orthorhombic W3MoO12 (Pmm2) (uniaxial strain ε = -3% along [010]) was studied in PBE (remark: doubtful: it includes the strain energy of another functional's geometry), where its energy difference ΔE with respect to the unstrained lattice equals 13.48 meV per atom.
Within PBE, cubic Mg2AuAg (Fm-3m) (+3% biaxial (111) strain at constant perpendicular cell length) (remark: doubtful) is found to have an energy difference ΔE with respect to the unstrained lattice of 16.30 meV per atom.
trigonal HfMoN2 (P3m1) (-2.4% biaxial (0001) strain at constant perpendicular cell length) was studied in MACE-MPA-0 (machine-learned potential), where its energy difference ΔE with respect to the unstrained lattice equals 25.43 meV per atom and its mean in-plane stress σ∥ (positive = tensile) equals -16.72 GPa.
Sr2ZrTiO6 (I4/m) (+1.5% biaxial strain in the (110) plane) was studied in PET-OMat-S (machine-learned potential), where its energy difference ΔE with respect to the unstrained lattice equals 6.056 meV per atom and its mean in-plane stress σ∥ (positive = tensile) equals 4.779 GPa.
tetragonal NbW2 (I4/mmm) (+1.6% biaxial (001) strain at constant perpendicular cell length) was studied in PBE (remark: doubtful), where its energy difference ΔE with respect to the unstrained lattice equals 14.61 meV per atom.
A nanosheet of HfTiSe4 (uniaxial strain of +2% parallel to the shortest primitive vector) was studied in PBE, where its energy difference ΔE with respect to the unstrained lattice equals 2.373 meV per atom and its uniaxial stress as force per unit width (positive for tension) equals 1.126 N/m.
trigonal Ga4TeSe3 (P3m1) ((0001) plane strained biaxially by +1%) was studied in PET-OMat-S+D3(BJ) (machine-learned potential), where its energy difference ΔE with respect to the unstrained lattice equals 1.600 meV per atom and its mean in-plane stress σ∥ (positive = tensile) equals 0.975 GPa.
monoclinic Hf3NbS8 (P2/m) (uniaxial strain ε = +3% along [010]) was studied in r²SCAN+D3(BJ), where its energy difference ΔE with respect to the unstrained lattice equals 8.305 meV per atom and its uniaxial stress (tension positive) equals 4.097 GPa.
tetragonal Hg2SeS (P-4m2) (-3.6% biaxial (100) strain at constant perpendicular cell length) was studied in LDA, where its energy difference ΔE with respect to the unstrained lattice equals 31.55 meV per atom and its mean in-plane stress σ∥ (positive = tensile) equals -5.651 GPa.
HfGeO4 (I41/a) (-1.5% uniaxial strain along [100]) was studied in PBE, where its energy difference ΔE with respect to the unstrained lattice equals 2.409 meV per atom and its uniaxial stress (tension positive) equals -4.656 GPa.
ScAlN2 (R-3m) (+2% biaxial strain in the (11-20) plane) was studied in PET-OMat-S (machine-learned potential), where its energy difference ΔE with respect to the unstrained lattice equals 11.79 meV per atom and its mean in-plane stress σ∥ (positive = tensile) equals 9.323 GPa.
Within non-SCC DFTB (tight binding), high quartz (SiO2) (uniaxial strain ε = -3.6% along [1-100]) is found to have an energy difference ΔE with respect to the unstrained lattice of 6.310 meV per atom and a uniaxial stress (tension positive) of -4.162 GPa.
tetragonal Ba3Sn2 (P43212) (uniaxial strain ε = +0.5% along [001]) was studied in PBEsol, where its energy difference ΔE with respect to the unstrained lattice equals 0.107 meV per atom and its uniaxial stress (tension positive) equals 0.226 GPa.
NbMo2CrN4 (P2/m) (-1.5% biaxial strain in the (100) plane) was studied in MACE-MPA-0 (machine-learned potential), where its energy difference ΔE with respect to the unstrained lattice equals 9.512 meV per atom and its mean in-plane stress σ∥ (positive = tensile) equals -10.49 GPa.
CuO (P42/mmc) (+1.5% biaxial strain in the (001) plane) was studied in PET-OMAD-S (machine-learned potential), where its energy difference ΔE with respect to the unstrained lattice equals 2.375 meV per atom and its mean in-plane stress σ∥ (positive = tensile) equals 2.342 GPa.
A sheet of WPI (-1.5% biaxial strain in its plane) was studied in LDA, where its energy difference ΔE with respect to the unstrained lattice equals 6.354 meV per atom and its mean normal membrane stress (tension positive) equals -1.926 N/m.
Ru2Ni2Cu (C2/m) (-1.6% biaxial strain in the (100) plane) was studied in MACE-MPA-0 (machine-learned potential), where its energy difference ΔE with respect to the unstrained lattice equals 6.771 meV per atom and its mean in-plane stress σ∥ (positive = tensile) equals -5.508 GPa.
Within MACE-MPA-0 (machine-learned potential), tetragonal Co2Ag (I4/mmm) ((001) plane strained biaxially by -2.4%) is found to have an energy difference ΔE with respect to the unstrained lattice of 3.846 meV per atom and a mean in-plane stress σ∥ (positive = tensile) of -2.240 GPa.
Within SevenNet-0 (machine-learned potential), monoclinic TaNbP2 (Pc) ((001) plane strained biaxially by +0.75%) is found to have an energy difference ΔE with respect to the unstrained lattice of 1.771 meV per atom and a mean in-plane stress σ∥ (positive = tensile) of 2.348 GPa.
hexagonal WS2 (P63/mmc) ((0001) plane strained biaxially by +1.2%) was studied in LDA, where its energy difference ΔE with respect to the unstrained lattice equals 4.667 meV per atom and its mean in-plane stress σ∥ (positive = tensile) equals 3.621 GPa.
Within MEAM (force field), TiN (uniaxial strain ε = +0.5% along [001]) is found to have an energy difference ΔE with respect to the unstrained lattice of 0.413 meV per atom and a uniaxial stress (tension positive) of 2.734 GPa.
tetragonal NiFe (P4/nmm) (+2% biaxial (110) strain at constant perpendicular cell length) was studied in PET-OMat-S (machine-learned potential), where its energy difference ΔE with respect to the unstrained lattice equals 9.756 meV per atom and its mean in-plane stress σ∥ (positive = tensile) equals 6.717 GPa.
Within PET-OMat-S (machine-learned potential), monoclinic ZrTi2GeO8 (P2) (uniaxial strain ε = +1.5% along [010]) is found to have an energy difference ΔE with respect to the unstrained lattice of 1.219 meV per atom and a uniaxial stress (tension positive) of 2.183 GPa.
cubic Pb2TiSnO6 (Fm-3m) (+3% uniaxial deformation along [001], cell otherwise fixed) was studied in PBE, where its energy difference ΔE with respect to the unstrained lattice equals 8.528 meV per atom and its uniaxial stress (tension positive) equals 6.693 GPa.
orthorhombic HfSi2O6 (C222) (+2% uniaxial deformation along [010], cell otherwise fixed) was studied in MACE-MPA-0+D3(BJ) (machine-learned potential), where its energy difference ΔE with respect to the unstrained lattice equals 2.830 meV per atom and its uniaxial stress (tension positive) equals 2.718 GPa.
Within PET-MAD-S 1.6 (machine-learned potential), orthorhombic Y4Al4Ge3Si (Amm2) ((001) plane strained biaxially by +3%) is found to have an energy difference ΔE with respect to the unstrained lattice of 18.36 meV per atom and a mean in-plane stress σ∥ (positive = tensile) of 4.592 GPa.
Within PBEsol, orthorhombic Al4PAs3 (Pmm2) ((001) plane strained biaxially by +1%) is found to have an energy difference ΔE with respect to the unstrained lattice of 1.479 meV per atom and a mean in-plane stress σ∥ (positive = tensile) of 1.081 GPa.
trigonal Cs4BiTaF12 (P-3m1) (uniaxial strain ε = -2% along [1-100]) was studied in PBE, where its energy difference ΔE with respect to the unstrained lattice equals 0.789 meV per atom and its uniaxial stress (tension positive) equals -0.390 GPa.
Within PET-OMAD-S+D3(BJ) (machine-learned potential), SnPtS2Se2 (Pm) (+4.5% biaxial strain in the (001) plane) is found to have an energy difference ΔE with respect to the unstrained lattice of 34.59 meV per atom and a mean in-plane stress σ∥ (positive = tensile) of 6.226 GPa.
cubic In4SbAs3 (P-43m) ((001) plane strained biaxially by +2%) was studied in PBEsol, where its energy difference ΔE with respect to the unstrained lattice equals 4.104 meV per atom and its mean in-plane stress σ∥ (positive = tensile) equals 1.266 GPa.
Within PBE, tetragonal PbSnSeTe (P4/mmm) (+2% uniaxial deformation along [110], cell otherwise fixed) is found to have an energy difference ΔE with respect to the unstrained lattice of 4.161 meV per atom and a uniaxial stress (tension positive) of 1.981 GPa.
hexagonal IrCu (P-6m2) (+2.25% biaxial (0001) strain at constant perpendicular cell length) was studied in PET-OMat-S (machine-learned potential), where its energy difference ΔE with respect to the unstrained lattice equals 22.70 meV per atom and its mean in-plane stress σ∥ (positive = tensile) equals 11.46 GPa.